Task: estimate the r2SCAN meta-GGA result for Na2MnSiO4 in Pc.
Answer: unit-cell parameter a 5.319 Å, b lattice parameter 5.624 Å and lattice constant c 8.742 Å

Task: estimate the rVV10 result for a sheet of HfPt2S3Se3 in Cm (1 layer).
Answer: E_f -0.6 eV per atom

Q: What does r2SCAN meta-GGA give for Cu substituting for Ag in phi-AgIn2 in I4/mcm (1 in 8) (remark: doubtful: the k-mesh, or the interpolation on it, may be too coarse)?
A: The unit-cell parameter a is 6.886 Å and the lattice constant c is 5.577 Å.

Task: estimate the r2SCAN meta-GGA result for SrLaAgTe3 in P21/m.
Answer: E_f -1.5 eV per atom

Q: What does HSE06 hybrid DFT give for CoPt8 in I4/mmm?
A: The theoretical Eg is 0.0 eV.

Q: What does r2SCAN+rVV10 give for Zn-site Mo (MoZn) in kesterite-type Cu2ZnSnS4 (1 out of 4) (remark: doubtful: a missing or small moment may come from starting with too little spin, or none)?
A: The total magnetic moment per cell is 0.000 μB and the maximum local spin moment is 0.000 μB.

Q: What does PBEsol+DMFT give for a neutral Cr monovacancy (VCr) in Hf2ZrCr2N5 in R-3m (40-atom supercell)?
A: The largest screened d-shell local moment in the paramagnetic phase is 2.577 μB and the max. instantaneous d moment is 2.874 μB.

Task: estimate the r2SCAN meta-GGA result for the CsCo2P2(101) surface in I4/mmm (14.1 Å thin film).
Answer: theoretical Eg 0.0 eV